When WSnS3Se in C2/m is calculated with vdW-DF, the D(E) averaged from about 0.4 eV below to about 0.4 eV above E_F is 0.420 states/eV per atom.